chlorinated monoclinic HfO2(-111), with 2.3 terminal Cl and 6.9 bridging Cl per nm², tetrakis(dimethylamido)hafnium adsorbed, 1.31 nm² cell by r2SCAN+rVV10 (remark: includes the strain of a crowded layer) => shortest distance from the molecule's H to the surface's Cl 2.72 Å, net Bader charge of the adsorbed molecule 0.04 e
bare TiN(100) slab, H2 adsorbed on a full inhibitor layer of trichloro(propyl)silane (bound by Si(nPr)Cl3 → SiC3H7Cl2* + Cl*; 1.7 per nm²), lateral cell area: 1.78 nm² by r2SCAN+rVV10 => shortest distance from the molecule's H to the surface's Ti 2.19 Å, net Bader charge of the adsorbed molecule 0.00 e